Simulation summary

According to r²SCAN+U, La₂MnO₅ (space group P2₁/c) has a net magnetic moment μ of 0.00 μB per atom. At the r²SCAN+U+rVV10 level, Cs₃Tl₃VBr₈ (space group R3̄m) shows a net magnetic moment μ of 0.00 μB per atom.